First-principles data

| Compound | System | Theory | Remark | Arrhenius activation energy at 250 °C, relative to the adsorbed state [eV] | log10(k/s⁻¹) from the adsorbed state at 250 °C | Common logarithm of the rate coefficient for the reverse process (per second) at 250 °C | log10 of the reaction probability per impingement at T = 250 °C |
|---|---|---|---|---|---|---|---|
| bare ruthenium(0001) | reaction triazole → C2H2N3* + H* (by C-H scission; triazole = 1,2,4-triazole), 1.01 nm² cell, gas at 10 Pa | transition-state theory on rev-vdW-DF2//r2SCAN+rVV10 | this method missed its lab check on sticking probabilities | 0.28 | 11.0 | 2.1 | 0.0 |